Computed values

Crystal & Space group & Case & Functional & Remark & Result & measured \\
\hline
cubic ZrCu₄Zn & F4̄3m & - & HSE06 & - & computed bandgap energy 0.00 eV & - \\
BaRh3Cu2 & P6/mmm & - & GGA-PBEsol & - & formation energy per atom 0.01 eV atom⁻¹ & - \\
triclinic C₃H₅NSe₂ & P1̄ & - & LDA & - & mean atomic volume 11.6 Å³ per atom & - \\
tetragonal Ni₃Al & I4/mmm & - & EAM (force field) & - & Debye temperature (elastic) 484.6 K & Ni3Al (Pm-3m): Debye temperature = 438 K (single crystal, from elastic constants, from elastic moduli, Leibfried method) \\
orthorhombic ErSeBr & Pmmn & - & HSE06+D3(BJ) & not the ground state & maximum spin magnetic moment on a single atom 2.961 μ_B & - \\
triclinic Ta₄Nb₇ & P1̄ & at 9 gigapascals & SG4 & - & density of states N(E) averaged over approximately EF ± 0.4 eV 1.367 states/eV per atom & - \\
orthorhombic SnGe₅Pb₂ & Pmm2 & -2.25% strain applied along the [001] axis & rSCAN & - & mean atomic volume 28.7 Å³ per atom & - \\
monoclinic MgLi₂SiS₂Se₂ & Pm & ordering with Pm symmetry, 50% of pairs unlike & PET-MAD-S 1.6 (machine-learned potential) & - & formation energy per atom -1.24 eV atom⁻¹ & - \\
trigonal RbMgBiCl₆ & P312 & - & MACE-MPA-0 (machine-learned potential) & - & bulk modulus B 13 GPa & - \\
monoclinic NaVO₂ & P2/c & - & GGA-PBEsol & - & mean atomic volume 9.9 Å³ per atom & - \\
rhombohedral Pd₄Ag & R3̄m & -2% strain applied along the [112̄0] axis & GGA-PBEsol & doubtful: the average over energy may be far from the value at the Fermi level itself, and can even change the other way & density of states N(E) averaged over approximately EF ± 0.2 eV 1.569 states/eV per atom & - \\
monoclinic Lu₄GeAsSe₂ & P2/m & - & GGA-PBEsol & - & density ρ 9.396 g/cm³; average nearest-neighbour interatomic distance 2.780 Å; unit-cell parameter a 6.884 Å; b-axis lattice constant 3.973 Å; c 6.892 Å; angle between the a and c axes of the conventional cell 109.5 ° & - \\
Hg2SiTe4 & P1 & - & r²SCAN & doubtful & average electron effective mass 0.21 mₑ & - \\
Mo₂S₂SeTe & - & 2D slab, +0.8% in-plane biaxial strain & r²SCAN & doubtful & E_vac − E_VBM 5.86 eV & - \\
monoclinic CuPbSiP₃ & Cm & - & PET-OMat-S (machine-learned potential) & - & formation energy per atom 0.01 eV atom⁻¹ & - \\
rhombohedral In₃Ga₄P₆As & R3m & - & LDA & - & directionally averaged hole effective mass (harmonic mean) 0.147 mₑ & - \\